Calculated properties

## rutile-type osmium dioxide
r2SCAN results
calculated band gap: 0.0 eV

## Sc2HfSe4 [I4/mmm]
PBEsol results
ρ_calc: 6.49 g/cc
density of states at the Fermi energy: 0.42 per eV per atom

## LiLaSn2 [P21/m]
r2SCAN results
net magnetization: 0.0 μB per atom

## CaMgTi2O6 [R3]
r2SCAN results
ρ_calc: 3.90 g/cc
formation energy ΔE_cp relative to the most competing phases: 47 meV atom⁻¹
E_coh: 6.32 eV per atom

## RhRuSb2 [P2_1/c], without spin polarization
r2SCAN results
cell volume per atom: 19 A^3/atom

## Br2F2PbSr [P4mm]
r2SCAN results
cell volume per atom: 22 A^3/atom

## H3Li3O2 [P2_1/m]
HSE06 results
calculated band gap: 5.2 eV

## CsAuIBr2 [I4/mmm]
HSE06 results
calculated band gap: 0.9 eV

## Ag2MnP2 [P-3m1]
r2SCAN results
net magnetization: 0.7 μB per atom

## Hg2LiMg [Fm-3m]
r2SCAN results
cell volume per atom: 19 A^3/atom

## Bi2InNaO6 [P2_1]
r2SCAN results
cell volume per atom: 14 A^3/atom

## ordered Rb0.5K0.5GeCl3 [P2_1/m]
r2SCAN+rVV10 results
net magnetization: 0.0 μB per atom

## Pt2CdBi [P-6m2]
PBEsol with the coupling to phonons results
Sommerfeld constant γ: 5.39 mJ/(mol K²)

## H2Se4TiZn [P-1]
r2SCAN+D4 results
ρ_calc: 4.18 g/cc
formation energy ΔE_cp relative to the most competing phases: 102 meV atom⁻¹

## C3Cl2Lu2 [I4/mmm]
r2SCAN+D4 results
calculated Kane energy parameter of the lowest vertical band-to-band transition: 0.00 eV
calculated absorption onset offset E_onset − E_g: 0.86 eV

## Ge3Y4 [I-43d]
r2SCAN results
current spin polarization (I_maj − I_min)/(I_maj + I_min): 0.0 %
smallest principal value of the plasma frequency tensor: 0.63 eV
max. eigenvalue of the ω_p tensor: 0.63 eV
resistivity scaling figure of merit ρ_0 × λ: 523.1 10⁻¹⁶ Ω m²
product of bulk resistivity and mean free path along the most favourable axis: 523.1 10⁻¹⁶ Ω m²
ρ × λ (worst-case axis): 523.1 10⁻¹⁶ Ω m²